DFT results

Sr$_2$InSbO$_6$ in C2/m, neutral Sr vacancy defect (VSr), 30-site supercell by r2SCAN meta-GGA => net magnetic moment of the simulation cell (spin only) 2 Bohr magnetons, maximum site-projected spin moment 0.352 Bohr magnetons
TiTa$_6$W in Pm$\bar{3}$, Zr at the W position (ZrW), 1 in every 4 substituted by r2SCAN meta-GGA => length of lattice vector a 5.255 Å, mean distance between the dopant and its 12 nearest neighbours 3.019 Å, per-atom volume change ΔV/V$_0$ 1.353 %